DFT results

V2CAs in P63/mmc by r2SCAN meta-GGA → shear modulus 130 GPa, elastic modulus (E) 326 GPa
Sn3AuNa2 in P63/mmc by r2SCAN meta-GGA → shear modulus 20 GPa, elastic modulus (E) 52 GPa